First-principles data

Calculations on Ti3Mn6Al2Ge2 [R-3m] with GGA-PBEsol (remark: the magnetic order is undecided) yield a largest site-resolved magnetic moment of 1.21 μB, a Js of 0.29 T, an absolute spin polarisation at the Fermi level of 93 % and an energy of the lowest non-ferromagnetic order relative to the ferromagnetic state of 2 meV per magnetic atom. Calculations on Sn2IrO6 [P4_2/mnm] with r2SCAN+rVV10 yield a D_calc of 8.36 g/cm^3, an energy above the convex hull of competing phases of 65 meV per atom and a cohesive energy of 5.08 eV/atom. Calculations on orthorhombic barium metasilicate with r²SCAN yield a magnetic moment of 0.00 μ_B/atom. Calculations on the (10-12) Zn3AuInO5 surface [P3m1] with r²SCAN yield a surface energy per unit area of 1.25 J m⁻². With r2SCAN+U+rVV10, we obtain for V2WO7 [P2_1/c] an atomic volume of 10.9 A^3/atom. Calculations on Y2CoSnO6 [R-3m] with r2SCAN+U+rVV10 yield a largest site-resolved magnetic moment of 2.38 μB, a Js of 0.00 T and an energy of the lowest non-ferromagnetic order relative to the ferromagnetic state of -5 meV per magnetic atom. Calculations on Hf2SiN4 [P-4m2] with r²SCAN yield an atomic volume of 11.6 A^3/atom. Calculations on Ti2W10Re3Mn [R-3m] with r²SCAN yield a magnetic moment of 0.12 μ_B/atom. With r²SCAN, we obtain for CuRuO3 [P-1] a largest site-resolved magnetic moment of 0.64 μB, a Js of 0.00 T, an absolute spin polarisation at the Fermi level of 0.00 % and an energy of the lowest non-ferromagnetic order relative to the ferromagnetic state of -41 meV per magnetic atom. Calculations on Cs6CaSn8 [Pa-3] with HSEsol yield an atomic volume of 51.8 A^3/atom. With r²SCAN, we obtain for V5Mn2Zn3 [P4/mmm] a largest site-resolved magnetic moment of 2.23 μB, a Js of 0.18 T, an absolute spin polarisation at the Fermi level of 15 % and an energy of the lowest non-ferromagnetic order relative to the ferromagnetic state of -62 meV per magnetic atom. Calculations on Y5Bi3 [P6_3/mcm] with r2SCAN+rVV10 yield a formation energy per atom of -0.89 eV/atom.